At the DFT-r2SCAN level, antiperovskite Ca3PbO (Pm-3m) (under uniaxial strain of +2% in the [110] direction) (remark: doubtful: the gap is so narrow that the bands may be crossed or inverted) shows a theoretical energy band gap of 0.11 eV.

According to DFT-PBE, Y2TaAsO8 (Cm) ((100) in-plane biaxial strain of -1%) has an elastic strain energy of 2.189 meV atom⁻¹ and a mean biaxial stress (tension positive) of -2.825 GPa.